First-principles data

Crystal	Symmetry	Case	Functional	Remark	Result
VN	P-6m2	dissolved In, rich limits set by the pure elements or spontaneous vacancies, ignoring other compounds	PBEsol on r²SCAN geometries	not checked against measurements; a structure wasn't relaxed in its final electronic state	Q_int (equilibrium, V-rich, from the most stable site) 10.96 eV; Q_int (equilibrium, N-rich, from the most stable site) 13.72 eV
tetragonal GeO2	-	Pt_Ge center, in its lowest form at each charge	r2SCAN	not checked against measurements	P_min (q = 0), lowest principal value of the elastic dipole tensor Pij (P > 0 for expansion) 5.7 eV; P2 (q = 0), elastic dipole tensor eigenvalue with P1 ≤ P2 ≤ P3 (positive for expansion) 7.3 eV; largest principal value of the elastic dipole tensor in charge state 0 (positive for lattice expansion) 13.6 eV
SiO2 (amorphous, Si:OH = 6:1, model formula Si36O75H6)	-	reaction Si-OH + CH3OH → Si-OCH3 + H2O of one molecule with one Si-OH bond, at one 1.62 Å bond picked for a low product, with the attacked Si bonded to 4 O, and the leaving O to 1 H and 1 Si at an angle of 115° to the bond	rev-vdW-DF2 on r²SCAN+rVV10 geometries	not checked against measurements; the glass is a bond-switching model	energy of the pre-reaction complex relative to the gas-phase molecule and the bare glass -0.60 eV
gas-phase reaction NbCl5(NH3) → NbCl5 + NH3	-	-	a collision-limit estimate on ωB97M(2)//PBE0-D3(BJ)	not checked against measurements	log10 of an upper bound on the high-pressure rate constant in s⁻¹ at 200 °C 4.9; log10 of an upper bound on the high-pressure rate constant in s⁻¹ at 300 °C 7.0; log10 of an upper bound on the high-pressure rate constant in s⁻¹ at 400 °C 8.4
ZrSi2	Cmcm, no. 63	cadmium diffusion by exchange with a vacancy, on Si's site, paired with a vacancy of Si, axes c < a < b	r2SCAN	not checked against measurements; activation energies built on it missed their lab check	in-plane migration barrier, (010) plane 1.27 eV; upper bound on the migration barrier for three-dimensional diffusion 2.44 eV; highest saddle-point energy for solute jumps, relative to the most stable solute–vacancy pair 0.73 eV
TiSi2	Cmcm, no. 63	Mn_Si center, the lowest of the inequivalent sites, rich limits set by the pure elements or spontaneous vacancies, ignoring other compounds	RPBE on r²SCAN geometries	not checked against measurements	dissolution energy of Mn from bulk Mn (Ti-rich) -0.24 eV; dissolution energy of Mn from bulk Mn (Si-rich) 0.45 eV
CH3-terminated Si(111)	-	one impact of a neutral 25 eV Ar atom, incident along the normal, aimed at a point 0.1 Å from the highest Si atom, on a line that passes 0.96 Å from H 2.3 Å above the top and 0.99 Å from H 2.3 Å above the top, slab at 0 K, at the moment of the greatest force on the projectile	r2SCAN	not checked against measurements; one trajectory, not a mean	potential energy relative to the slab at rest and the projectile at infinity 8.32 eV
AlN(10-10) with 1 ML of NH2 on Al and 1 ML of H on N (1 ML = one per top-layer atom of that element)	-	In atom (bonded to 3 C, and to N of the surface) of intact adsorbed InMe3, coverage 1.08 per nm²	r²SCAN on r²SCAN+rVV10 geometries	-	Bader effective charge of indium in the ground state 1.25 e; net Bader charge of the core-ionized indium atom, core-hole charge included 1.61 e; Bader electrons gained by the adsorbate upon core-hole creation (overestimates the charge transfer) 0.16
NaCl-type MgO with 2 Cd substituted for Mg per 16 formula units	-	one quasi-random cell, stress-free, space group Fmmm, pseudocubic axes a ≤ b ≤ c	PBEsol on r²SCAN+rVV10 geometries	not checked against measurements	average BEC of Cd along a 2.15 e; mean Born charge of cadmium in the b direction 2.15 e; average Born effective charge of Cd along the c axis 2.12 e; average BEC of Mg along a 2.02 e; mean Born charge of magnesium in the b direction 2.02 e; average Born effective charge of Mg along the c axis 2.02 e
beta-Si3N4	P63/m	Hf on Si's site next to Si on N's site, charge 0, spin 1/2, on the N site with 3 Si at a mean 1.74 Å, about C1 symmetry, nucleus: Si with 3 N at 1.74 to 1.76 Å and 1 Si at 2.35 Å, 2.35 Å from the atom with the most spin	DD-PBE0 on HSE06 geometries	-	net spin within the atom's Voronoi cell 0.014 electrons
the reaction CHCCHCHCHO* → CHCCHCHCO* + H* on Pt(111)	-	-	rev-vdW-DF2	this method missed its lab check	activation energy (Ea) relative to the adsorbed reactant state 0.44 eV; transition-state energy referenced to the vapor-phase reactant -2.85 eV
surface reaction NiI2_ads → NiI_ads + I_ads on NiSi(010) terminated by both Ni and Si atoms (axis convention b < a < c)	-	-	harmonic transition-state theory on optB88-vdW//rev-vdW-DF2	the same calculation in rev-vdW-DF2 missed its lab check on barriers	decadic logarithm of the forward rate coefficient in s⁻¹ at 200 °C 10.1; decadic logarithm of the forward rate coefficient in s⁻¹ at 300 °C 10.5; decadic logarithm of the forward rate coefficient in s⁻¹ at 400 °C 10.8; log₁₀(k_−1/s⁻¹), reverse step, per site with θ = 1 for each reacting adsorbate, T = 300 °C 9.3